r2SCAN+U gives BaFe4O7 (P63/m) a largest local moment of 3.95 Bohr magnetons, a net magnetization of 0.00 T and a ferromagnetic stabilization energy relative to the lowest competing magnetic order of -280.7 meV per magnetic atom.
r2SCAN+U+rVV10 predicts that NiFe2Cl6 (I-42d) has an atomic volume of 21.1 Å³ per atom.
a learned potential, on a structure that the potential relaxed and DFT didn't gives CaPt2Cd (Cmcm) a volume of the MLFF-optimized structure without DFT optimization of 20.00 Å³ per atom, an energy of formation ΔE_f from a machine-learned interatomic potential at the geometry optimized with that potential rather than DFT of -0.492 eV atom⁻¹ and a MLIP energy above competing phases (MLIP-relaxed structure, no DFT relaxation) of 199 meV per atom.
r²SCAN gives Cu5ScO4 (Pmma, no. 51) a ΔH_f of -1.27 eV atom⁻¹.
r²SCAN gives WMo2N6 (Cmcm, no. 63) a net magnetization of 0.00 μB per atom.
r2SCAN+rVV10 predicts that Cs4K4CrO5(N3)3F (P1) has an incompressibility of 20 GPa.
r²SCAN predicts that Pt2O3 (P2/m) has an atomic volume of 11.6 Å³ per atom.
r²SCAN predicts that TiAu6 (C2/m, no. 12) has a ΔH_f of -0.21 eV atom⁻¹.
r2SCAN+rVV10 gives PtSb2S4 (P4/ncc, no. 130) an atomic volume of 24.4 Å³ per atom.
r²SCAN predicts that Ca2Ga2TaN5 (Cmc21, no. 36) (no spin) has a ΔH_f of -1.07 eV atom⁻¹.
r²SCAN gives Ti2RuSi (Fm-3m, no. 225) a crystal density of 6.41 g/cc, an E_coh per atom of 5.57 eV atom⁻¹ and an electronic DOS g(E_F) of 1.211 per eV per atom.
r2SCAN+rVV10 gives Cd3In4Se9 (C2, no. 5) an atomic volume of 28.4 Å³ per atom.